Q: What does PBEsol give for a neutral Si-on-Ti antisite (site 2 of 2) in trigonal TiSiC2 [P3m1, trigonal] (32-site supercell)?
A: The theoretical widest gap near the Fermi level is 1.023 eV and the theoretical gap between filled and empty levels is 1.023 eV.

Task: estimate the r2SCAN+rVV10 result for W4SeTe7 [Cm].
Answer: lattice constant a 28.91 Å, lattice constant b 3.508 Å and lattice constant c 6.073 Å

Task: estimate the PBEsol result for trigonal MgCd2SeTe2 [P3m1, trigonal].
Answer: energy of formation -0.60 eV/atom

Task: estimate the PBEsol result for orthorhombic In4PAs2Sb [Cmmm, orthorhombic].
Answer: density of states within about 0.4 eV of the Fermi level 0.476 states/eV per atom

Q: What does GFN1-xTB (tight binding) give for orthorhombic ZrW2TaS8 [Pmm2, orthorhombic] (remark: doubtful: it relaxed to a cell whose proportions differ from the given one's by over 8%)?
A: The density of states within about 0.4 eV of the Fermi level is 0.508 states/eV per atom.

Q: What does PBEsol give for Ga2Al3P2As3 [Imm2]?
A: The lattice constant a is 3.951 Å, the lattice constant b is 3.952 Å, the lattice constant c is 27.91 Å, the density is 3.865 g/cm³, the mean distance to the nearest neighbour is 2.413 Å and the shortest distance between two atoms is 2.383 Å.

Task: estimate the r2SCAN result for rhombohedral TaZr3C4 [R-3m, rhombohedral].
Answer: density of states within about 0.4 eV of the Fermi level 0.205 states/eV per atom

Task: estimate the MACE-MPA-0+D3(BJ) (machine-learned potential) result for Bi on the Mg site in trigonal CdMgTe2 [P3m1, trigonal] (1 of 9 replaced).
Answer: substitution energy 2.53 eV